DFT results

HISS predicts that Ag6Al (R-3) has a computed band-gap energy of 0.00 eV.
BLYP predicts that a thin (101̄0)-oriented layer of Fe₃Sn intermetallic (about 9 Å thick, with lead in place of the outermost tin) has a computed band-gap energy of 0.00 eV.
hybrid DFT (HSE06) predicts that La4Te2SeS (P2/m) has a computed band-gap energy of 0.00 eV.
MS-B86bl predicts that the (10-10) surface of Mg4Au3As (R-3m) (4.0 Å film) has a computed band-gap energy of 0.00 eV.
DFT (PBEsol) gives the orthorhombic CoPTe(100) surface (Pca2₁, no. 29) (5.8 Å thick film) (remark: doubtful: the gap is so narrow that the bands may be crossed or inverted) a computed band-gap energy of 0.02 eV.
GLLB-SC predicts that BeH2 (I-42d) has a computed band-gap energy of 7.69 eV.
HISS gives cubic barium lutetium tungsten oxide (Ba₂LuWO₆) (Fm3̄m, no. 225) a computed band-gap energy of 0.00 eV.
r2SCAN+D4 predicts that the (100) surface of Ag2InGaSe2Te2 (C2) (12.5 Å film) has a computed band-gap energy of 0.55 eV.